Computed values

gaseous CF2=C=CF2, name: tetrafluoroallene by G0W0@ωB97X-D3(BJ)//ωB97X-D3(BJ) -> negative of the energy of occupied level 1 relative to vacuum, counted from the highest, degenerate levels grouped 11.2 eV, negative of the energy of occupied level 2 relative to vacuum, counted from the highest, degenerate levels grouped 16.2 eV, negative of the energy of occupied level 3 relative to vacuum, counted from the highest, degenerate levels grouped 16.6 eV, negative of the energy of occupied level 4 relative to vacuum, counted from the highest, degenerate levels grouped 17.2 eV, negative of the energy of occupied level 5 relative to vacuum, counted from the highest, degenerate levels grouped 18.8 eV
gaseous W(C2H4)(CO)5, name: pentacarbonyl(ethylene)tungsten by G0W0@ωB97X-D3(BJ)//ωB97X-D3(BJ) (remark: not checked against measurements) -> negative of the energy of occupied level 1 relative to vacuum, counted from the highest, degenerate levels grouped 7.7 eV, negative of the energy of occupied level 2 relative to vacuum, counted from the highest, degenerate levels grouped 8.0 eV, negative of the energy of occupied level 3 relative to vacuum, counted from the highest, degenerate levels grouped 8.3 eV, negative of the energy of occupied level 4 relative to vacuum, counted from the highest, degenerate levels grouped 11.0 eV, negative of the energy of occupied level 5 relative to vacuum, counted from the highest, degenerate levels grouped 13.4 eV, negative of the energy of occupied level 6 relative to vacuum, counted from the highest, degenerate levels grouped 13.8 eV
gaseous Mo(OH), name: hydroxomolybdenum by G0W0@ωB97X-D3(BJ)//ωB97X-D3(BJ) (remark: not checked against measurements) -> negative of the energy of occupied level 1 relative to vacuum, counted from the highest, degenerate levels grouped 7.6 eV, negative of the energy of occupied level 2 relative to vacuum, counted from the highest, degenerate levels grouped 7.7 eV, negative of the energy of occupied level 3 relative to vacuum, counted from the highest, degenerate levels grouped 8.3 eV, negative of the energy of occupied level 4 relative to vacuum, counted from the highest, degenerate levels grouped 8.7 eV, negative of the energy of occupied level 5 relative to vacuum, counted from the highest, degenerate levels grouped 10.9 eV, negative of the energy of occupied level 6 relative to vacuum, counted from the highest, degenerate levels grouped 11.4 eV
gaseous SiI, name: iodosilylidyne radical by G0W0@ωB97X-D3(BJ)//ωB97X-D3(BJ) (remark: not checked against measurements) -> negative of the energy of occupied level 1 relative to vacuum, counted from the highest, degenerate levels grouped 7.4 eV, negative of the energy of occupied level 2 relative to vacuum, counted from the highest, degenerate levels grouped 10.2 eV, negative of the energy of occupied level 3 relative to vacuum, counted from the highest, degenerate levels grouped 10.6 eV, negative of the energy of occupied level 4 relative to vacuum, counted from the highest, degenerate levels grouped 10.7 eV, negative of the energy of occupied level 5 relative to vacuum, counted from the highest, degenerate levels grouped 14.7 eV, negative of the energy of occupied level 6 relative to vacuum, counted from the highest, degenerate levels grouped 15.5 eV